Task: estimate the r²SCAN+rVV10 result for an isolated Co adatom on Ta(110) with 25% In in the top layer (remark: functionals disagree on its spin; the added element's arrangement is assumed).
Answer: d_min(adatom–Ta) at the saddle point of the lowest-energy hopping path 2.37 Å, adatom z coordinate at the saddle point of the easiest hop, with the clean surface's topmost atom at z = 0 1.55 Å, Bader charge at the saddle point of the lowest-barrier hop -0.20 e and abs(m_s) of the adatom from Hirshfeld partitioning, saddle point of the lowest-barrier hop 2.03 Bohr magnetons

Task: estimate the rev-vdW-DF2 result for an isolated Pt adatom on clean Ta-terminated θ-TaN(0001).
Answer: d_min(adatom–Ta) at the lowest-energy adsorption site 2.58 Å, vertical adatom height in the most favourable adsorption site, referenced to the clean surface's outermost atom 1.93 Å, Bader charge q in the most favorable site -0.91 e and absolute value of the Hirshfeld-projected spin moment on the adatom, most stable site 0.00 Bohr magnetons

Task: estimate the r²SCAN+rVV10 result for a single W adatom on one layer of pseudomorphic Ta on Mo(110) (remark: the added element's arrangement is assumed).
Answer: d_min(adatom–Ta) at the lowest-energy adsorption site 2.51 Å, vertical adatom height in the most favourable adsorption site, referenced to the clean surface's outermost atom 1.86 Å, Bader charge q in the most favorable site -0.60 e and absolute value of the Hirshfeld-projected spin moment on the adatom, most stable site 0.00 Bohr magnetons

Task: estimate the DFT-PBEsol result for a single Rh adatom at a B step (with a triangular microfacet), with Ta in every second site of its edge, of Rh(111) (remark: the added element's arrangement is assumed).
Answer: nearest-neighbor Ta distance at the step foot 2.45 Å, q_B at the foot of the step -0.27 e and magnitude of the Hirshfeld spin moment at the step's foot 0.00 Bohr magnetons